First-principles data

RuAl(100)-Al surface carrying an atomic F adlayer, 1.07 nm² surface supercell by rev-vdW-DF2 (remark: not checked against measurements) → mean formation energy per adsorbate (0.9 per nm², against F2(g)) -4.75 eV, mean formation energy per adsorbate (5.6 per nm², against F2(g)) -4.50 eV, mean formation energy per adsorbate (9.3 per nm², against F2(g)) -4.36 eV, mean formation energy per adsorbate (16.7 per nm², against F2(g)) -4.08 eV
a-InGaZnO4 at a low density of 5.24 g/cm³, In atom (with a share of the trapped electrons; neighbours O at 2.06, 2.09 and 2.25 Å; nearest metal In at 2.76 Å; 2.13 Å from the defect) at an O vacancy holding one H (charge -1; as H on metal; the missing O was bonded to 2 In and 2 Zn; nearest metals In at 1.5 Å, In at 2.1 Å, Zn at 2.5 Å, Zn at 2.6 Å and Ga at 3.9 Å) by r2SCAN ΔSCF (remark: not checked against measurements; a learned potential made the glass; metals trap two of the electrons, and in HSE06 such forms are almost never as stable as charge +1; without the cell's charged background, about 0.2 eV higher per unit of positive charge) → core-level In 3d binding-energy shift (relative to its element's mean in the defect-free film) 0.21 eV
bare wurtzite ZnO(10-10), reaction Zn* + 2 HCl(g) + 2 pyridine(g) → Zn vacancy holding 2 H + ZnCl2(py)2(g) (py = pyridine) at a top Zn atom (originally bonded to 3 O), 1.34 nm² cell by r2SCAN+rVV10 (remark: not checked against measurements) → overall reaction energy per atom removed -3.31 eV
Al(CH3)3F(ads) → Al(CH3)3(ads) + F(ads) on IrAl(110) with mixed Al/Ir termination by rev-vdW-DF2 (remark: this method puts whole depositions too far uphill; a bond is so stretched that an adsorbate may be little more than its pieces) → reaction energy (each species adsorbed separately) 0.79 eV